When Pd_Al in ordered In0.75Al0.25As (P-43m, no. 215) (an ordered alloy) is calculated with DD-RSH-CAM (remark: spin-orbit coupling matters here, and is left out; less sure for a partly filled d or f shell; a charge may not be stable), the (2-/-) defect level above the top of the valence band is 1.14 eV and the (2-/-) defect level below the bottom of the conduction band is 0.01 eV.
When one Al adatom on the S-terminated face of free-standing Janus MoSSe monolayer (2H phase) is calculated with rev-vdW-DF2 (remark: depends on the cell's size; a carrier spreads over the cell; such values missed their lab check), the (0/+) defect level above the top of the valence band is 1.22 eV, the (0/+) defect level below the bottom of the conduction band is 0.39 eV and the (+1/0) charge transition level relative to the vacuum level is -4.64 eV.
When Os_Ga in wurtzite GaN (P63mc, no. 186) (in its lowest form at each charge) is calculated with HSEsol (remark: not checked against measurements), the (+/2+) defect level above the top of the valence band is 0.97 eV, the rate of change with pressure of ET − EV for the (+2/+1) level is -8 meV/GPa and the pressure coefficient of the energy separation from the (+2/+1) level up to the CBM is 45 meV/GPa.
We ran DD-r2SCAN on a nearest-neighbor C_O–Zr_Al pair in α-Al2O3 (R-3c, no. 167) (in its lowest form at each charge) (remark: not checked against measurements) and found that its (-/0) defect level above the top of the valence band is 5.82 eV, its rate of change with pressure of ET − EV for the (0/-1) level is 12 meV/GPa and its pressure coefficient of the energy separation from the (0/-1) level up to the CBM is 38 meV/GPa.
When Rh on Ga's site in ZnInGaO4 (R3m) is calculated with DFT-HSE06 (remark: less sure for a partly filled d or f shell; a charge may not be stable; the host's gap may be too narrow), the (+/2+) defect level above the top of the valence band is 0.17 eV.
We ran DFT-HSE06 on W_Mg in MgAl2O4 spinel (Fd-3m, no. 227) (remark: spin-orbit coupling matters here, and is left out; less sure for a partly filled d or f shell; the host's gap may be too narrow) and found that its (3+/4+) defect level above the top of the valence band is 1.77 eV, its (3+/4+) defect level below the bottom of the conduction band is 5.41 eV, its (2+/3+) defect level above the top of the valence band is 2.35 eV, its (2+/3+) defect level below the bottom of the conduction band is 4.84 eV, its (+/2+) defect level above the top of the valence band is 4.40 eV and its (+/2+) defect level below the bottom of the conduction band is 2.78 eV.
When a nearest-neighbor V_In–V_O pair in cubic In2O3 (on the In site with 6 O neighbours at a mean 2.19 Å, net spin 1 μB at charge 0 and 0 μB at charge -1) is calculated with DD-r2SCAN (remark: one charge is never the lowest (negative U)), the (-/0) defect level above the top of the valence band is 1.99 eV and the (-/0) defect level below the bottom of the conduction band is 1.53 eV.
We ran r2SCAN+rVV10 on freestanding monolayer h-BN with Hf substituted at the B site (remark: depends on the cell's size; the electrons may not be bound; such values missed their lab check) and found that its (-/0) defect level above the top of the valence band is 5.12 eV and its (0/-1) charge transition level relative to the vacuum level is -0.92 eV.
When Be_Si in hafnon (HfSiO4) is calculated with r2SCAN with HSE06 band edges + a polaron self-interaction correction (remark: the host's gap may be too narrow; the carriers probably lie mostly on the host's atoms), the (2-/-) defect level above the top of the valence band is 2.02 eV and the (2-/-) defect level below the bottom of the conduction band is 5.23 eV.
We ran DFT-HSE06 on Cu on Ce's site in ceria (CeO2) (Fm-3m) (remark: less sure for a partly filled d or f shell; r2SCAN misplaces the host's 4f levels; a charge may not be stable; a lower state may be missing; the host's gap may be too narrow; this method missed its lab check) and found that its (3-/2-) defect level above the top of the valence band is 3.61 eV and its (3-/2-) defect level below the bottom of the conduction band is 0.01 eV.
We ran HISS on C_O in polar orthorhombic HfO2 (Pca21, no. 29) (on the O site with 4 Hf neighbours at a mean 2.18 Å, net spin 1 μB at charge +3 and 0 μB at charge +2) (remark: it has rearranged away from the named sites; this method missed its lab check) and found that its (2+/3+) defect level above the top of the valence band is 3.56 eV and its (2+/3+) defect level below the bottom of the conduction band is 3.41 eV.
We ran DFT-HSE06 on a nearest-neighbor Be_Ga–S_O pair in β-Ga2O3 (C2/m, no. 12) (in its lowest form at each charge) (remark: its two charges lie on unlike sites or axes; not checked against measurements) and found that its (+/3+) defect level above the top of the valence band is 1.81 eV, its rate of change with pressure of ET − EV for the (+3/+1) level is -27 meV/GPa and its pressure coefficient of the energy separation from the (+3/+1) level up to the CBM is 74 meV/GPa.
We ran r2SCAN with HSE06 band edges on vanadium (V, which isn't a vacancy) on Sr's site in cubic SrTiO3 (Pm-3m) (remark: less sure for a partly filled d or f shell; the host's gap is unsure; this method missed its lab check) and found that its (0/+) defect level above the top of the valence band is 2.83 eV and its (0/+) defect level below the bottom of the conduction band is 0.50 eV.
When Fe_Y in cubic Y2O3 (on the Y site with 6 O neighbours at a mean 2.28 Å, net spin 4 μB at charge +1 and 5 μB at charge 0) is calculated with HISS (remark: this method missed its lab check), the (0/+) defect level above the top of the valence band is 1.05 eV and the (0/+) defect level below the bottom of the conduction band is 5.37 eV.
When Pt_i in zincblende AlP is calculated with DD-RSH-CAM (remark: a lower state may be missing; spin-orbit coupling matters here, and is left out; less sure for a partly filled d or f shell; this method missed its lab check), the (0/+) defect level above the top of the valence band is 0.61 eV and the (0/+) defect level below the bottom of the conduction band is 1.88 eV.
When a nearest-neighbor Bi_Si–C_Si pair in diamond cubic Si (Fd-3m, no. 227) (in its lowest form at each charge) is calculated with DD-r2SCAN, the (0/+) defect level above the top of the valence band is 0.66 eV, the rate of change with pressure of ET − EV for the (+1/0) level is 8 meV/GPa and the pressure coefficient of the energy separation from the (+1/0) level up to the CBM is -25 meV/GPa.